Calculated properties

Task: estimate the HSE12 result for ordered Mg0.5Zn0.5Ga2Se3Te [C2] (remark: doubtful: it includes the strain energy of another functional's geometry).
Answer: energy of mixing from MgGa2Se3Te and ZnGa2Se3Te in the C2 structure 15.59 meV/atom